In4SnTe5(100) surface (space group I4/mmm), 4.4 Å film by HSE06 → ionization potential 5.31 eV
GaAl2Te3 (space group C2/m), two-dimensional structure, 1 layer by r2SCAN+D3(BJ) → ionization potential 5.17 eV